| formula | symmetry | theory | effective mass of electrons [m_0] |
|---|---|---|---|
| Li2CaOSe | P4/mmm | DFT (PBEsol) | 0.38 |
| YCoH6 | R-3m | TPSS | 0.70 |